Computed values

* CsIr4Ga4 [P4/mmm]: DFT (PBEsol) net spin moment 0.00 μ_B/atom
* IrSbSi22O48 [C2/m]: r2SCAN0 net spin moment 0.00 μ_B/atom
* RbTa3Mo6Si18N36 [P-6m2]: DFT (r2SCAN) net spin moment 0.00 μ_B/atom
* TiTaReIn [P4/nmm]: DFT (r2SCAN) net spin moment 0.00 μ_B/atom
* SrAg2Sn2Cl8 [Pnn2]: r2SCAN+rVV10 net spin moment 0.00 μ_B/atom
* Li2Al2VO5 [C2/m]: r2SCAN+U net spin moment 0.00 μ_B/atom
* nickel orthoborate [Pnnm]: hybrid DFT (HSE06) net spin moment 0.00 μ_B/atom
* KNbSiO5 [P21/c]: DFT (r2SCAN) net spin moment 0.00 μ_B/atom